Calculated properties

LDA gives cobalt(II) iodide (CoI2) (space group P-3m1) (pressurized to 2 GPa) a magnetic moment of 0.33 Bohr magnetons per atom.